PBEsol predicts that a neutral Sb-on-Ca antisite (3-fold site) in Ca5SbP2 (space group I4/mcm) (32-atom cell, from the pure elements) has an E_form of 1.85 eV.
HSE06 gives a neutral zinc-on-germanium antisite in calcium zinc aluminum germanide (Ca3ZnAl3Ge2) (space group P-62m) (27-atom cell, from the pure elements) (remark: doubtful: it includes the strain energy of another functional's geometry) an E_form of 1.03 eV.
r2SCAN predicts that a neutral gallium-on-titanium antisite in intermetallic TiMnCoGa (space group F-43m) (32-atom cell, from the pure elements) (remark: doubtful) has an E_form of 0.41 eV.
r2SCAN predicts that a neutral silicon vacancy (site 3 of 6) in vanadium cobalt nickel silicide (V2Co3NiSi6) (space group R3m) (36-atom cell, from the pure elements) has an E_form of 3.32 eV.